First-principles data

Crystal; System; Theory; Remark; Work function [eV]
C1 I1 Y1; freestanding sheet; rSCAN; -; 4.5
Fe1 Se1; freestanding sheet; DFT-PBE; doubtful; 4.4
Au1 C12; freestanding sheet; DFT-PBEsol; -; 4.6
Nb1 S4 Sn1; freestanding sheet, uniaxial strain of -0.75% in the sheet plane, transverse to the shortest primitive vector; RPBE; -; 5.6
Ge1 Pb1 Sn1 Te4; freestanding sheet, in-plane ε_xx = ε_yy = +1.6%; PW91; doubtful; 5.2
Co1 P1 S3; freestanding sheet; DFT-PBE; -; 4.7
PtSSe; sheet; MS2; doubtful; 4.7
Hf1 Se1 Te1; freestanding sheet; DFT (LDA); -; 5.0
Pd1 S6 Ta2; freestanding sheet, in-plane ε_xx = ε_yy = +1%; DFT-PBEsol; -; 5.5
SnSTe; sheet; RPBE; doubtful; 5.0
Mo1 Te2; freestanding sheet, in-plane uniaxial ε = +1.5%, ⊥ shortest lattice translation, other dimensions kept constant; DFT-PBE; -; 4.5
S1 Se1 Ti1; freestanding sheet; DFT (r2SCAN); doubtful; 5.5
Se2 V1; freestanding sheet, in-plane ε_xx = ε_yy = +1%; DFT-PBE; not the ground state; 5.0
Ge1 Se2; freestanding sheet; DFT-PBE; doubtful; 5.6
Ga2 S1 Te2; freestanding sheet; PBE+D3(BJ); doubtful; 5.5
S1 Se1 V1; freestanding sheet; DFT-PBEsol; doubtful; 5.8
WReSe4; sheet; PBEsol+SOC; -; 4.3
Br1 Ni1 S1; freestanding sheet; DFT-PBEsol; -; 5.4
Nb1 S2; freestanding sheet, in the unit cell of NbSe₂; DFT-PBEsol; -; 6.2
Cr3Se4; sheet, +1% uniaxial strain along a shortest lattice vector; DFT-PBEsol; -; 5.1
Mo1 Re1 S4; freestanding sheet, in-plane ε_xx = ε_yy = +4%; optB88-vdW; -; 4.7
Hf1 Mo1 Se4; freestanding sheet; DFT-PBEsol; -; 5.7
Mo1 S1 Se1; freestanding sheet; DFT-PBE; doubtful; 5.1
ordered NbSe₁.₅Te₀.₅; freestanding sheet; DFT-PBEsol; doubtful; 5.5